{"formula": "GeSnSiN4", "sg": "I212121", "xc": "SevenNet-l3i5 (machine-learned potential)", "formation energy [eV per atom]": -0.24}
{"formula": "Cs3KAg2Bi2", "sg": "Pm", "xc": "PBE+D3(BJ)", "formation energy [eV per atom]": -0.34}
{"formula": "Ba4ICl7", "sg": "Pm", "xc": "PET-OMAD-S (machine-learned potential)", "formation energy [eV per atom]": -2.52}
{"formula": "LiInTe2", "sg": "P3m1", "xc": "PBEsol", "formation energy [eV per atom]": -0.51}
{"formula": "Ga2AlAs3", "sg": "Cc", "xc": "PBEsol+D3", "formation energy [eV per atom]": -0.34}
{"formula": "rhombohedral Ta3CoW2Mo3", "sg": "R3", "xc": "MACE-MPA-0 (machine-learned potential)", "formation energy [eV per atom]": 0.01}
{"formula": "monoclinic ordered Sc0.8Al0.2N", "sg": "C2/m", "xc": "WC", "remark": "doubtful: it includes the strain energy of another functional's geometry", "formation energy [eV per atom]": -1.89}
{"formula": "Zn2GeSiN4", "sg": "Pc", "xc": "PBE", "formation energy [eV per atom]": -0.45}